Within ωB97M-V/SMD//B3LYP-D4, the aqueous cleavage of the Si-N bond of SiF3-NHSiH3 (a cluster model of silicon nitride) by HF2⁻ (1 further explicit water, etchant at 1 mol/L, an alternative to the lowest path found, associative path) (remark: this method missed its lab check; rough, as a constrained structure stands in for a saddle; the vibrations don't confirm a saddle; with so few waters the barrier may be far off; ωB97M-V's Si-N barriers are far below those from measured etch rates) is found to have an activation free energy at 25 °C (largest rise from the reactants or any earlier minimum) of 37.0 kJ/mol.
Within PBE0-D3(BJ)/SMD//B3LYP-D4, nucleophilic cleavage of the Si–O bond in Si(OH)₃-OH by aqueous F⁻ (with 2 extra explicit water molecules and 1 M etchant, via an associative route) (remark: this method missed its lab check) is found to have an activation free energy at 25 °C (largest rise from the reactants or any earlier minimum) of 67.1 kJ/mol and a log10 of the reaction rate per bond in 1/s from the Eyring equation at 25 °C with 1 M etchant of 1.0.